Simulation summary

formula  system  theory  remark  IR band intensity per simulation cell (electric field along the surface normal) [km/mol]
aminated monoclinic HfO2(001), with 3.8 bridging NH2 and 3.8 bridging OH per nm²  band of the symmetric N-H stretch of weakly hydrogen-bonded NH2 bonded to two Hf (2 modes per cell) at the reacting site after the step N-H* + HfCl4 → N-HfCl3* + HCl, 1.1 nm² cell  DFT-PBEsol  not checked against measurements; the product may have lower forms  22
hydroxylated α-cristobalite SiO$_{2}$(101) (single silanols, 4.9 OH/nm²)  band of the O-H stretch of weakly hydrogen-bonded OH bonded to Si (the lower in wavenumber of 2 such; 2 modes per cell) at the reacting site before the step O-H* + SiMe3Cl → O-SiMe2Cl* + CH4, 1.6 nm² cell  DFT-PBEsol  not checked against measurements  30
H-terminated Si(100)-(2×1) (one H per dimer atom)  band of the bend of SiH bonded to three Si (6 modes per cell) at the reacting site after the step Si-H* + SiCl4 → Si-SiCl3* + HCl, 1.2 nm² cell  rev-vdW-DF2  not checked against measurements; the product may have lower forms  0.8
NH$_{2}$/NH-terminated β-Si$_{3}$N$_{4}$(0001) (6.0 NH$_{2}$ nm⁻², 6.0 NH nm⁻²)  band of the Si-N stretch of NH2 bonded to Hf and Si (one mode per cell) at the reacting site after the step N-Hf(NH2)(NMe2)2* + NH3 → N-Hf(NH2)2(NMe2)* + HNMe2 (earlier: Hf(NMe2)4 binds at N-H and loses NMe2 as HNMe2, then NH3 replaces the grafted group's NMe2 with NH2, releasing HNMe2), 1.5 nm² cell  DFT-PBEsol  not checked against measurements; another conformer than in r2SCAN+rVV10; the product may have lower forms  45
bare (0001)-oriented Ru  band of the antisymmetric deformation of CH3 bonded to O (2 modes per cell) at the reacting site before the step OMe* → O* + CH3* (earlier: OMe is adsorbed alone), 1.0 nm² cell  rev-vdW-DF2  not checked against measurements  0.0
amorphous InGaZnO4 with 6.9 OH per nm²  band of the Si-H stretch of SiH3 bonded to O (the highest in wavenumber of 3 such; one mode per cell) at the reacting site before the step O-SiH3* + H2O → O-SiH2(OH)* + H2 (earlier: SiH3(NiPr2) binds at O-H and loses NiPr2 as HNiPr2), 1.2 nm² cell  r2SCAN+rVV10  not checked against measurements; one small patch, and a learned potential made the glass  35